With r²SCAN on HSE06 geometries, we obtain for a Fe dopant on a Ga site next to an In dopant on a Ga site in monoclinic gallium sesquioxide (charge +1, spin 2, on the Ga site with 6 O at a mean 2.00 Å and the Ga site with 6 O at a mean 2.00 Å, about C1 symmetry, nucleus: Ga with 4 O at 1.82 to 1.89 Å, 3.39 Å from the atom with the most spin) (remark: the ground state is unsure) an e²qQ/h for ⁶⁹Ga of 22.6 MHz and an integrated spin magnetization in the atom's Voronoi volume of 0.006 electrons. Calculations on a Ca dopant on a Ga site next to a Mn dopant on a Ga site in wurtzite gallium mononitride (P63mc, #186) (charge 0, spin 3/2, about Cs symmetry, nucleus: Ga with 4 N at 1.92 to 1.97 Å, 3.23 Å from the atom with the most spin, mean of 2 alike) with r²SCAN on HSE06 geometries (remark: the sign means little, as η is near 1) yield an e²qQ/h for ⁶⁹Ga of 15.6 MHz.